DFT results

rVV10 gives Sn3GeSe8 (P2/m) a mean distance from Sn to its 6 nearest neighbours of 2.775 Å.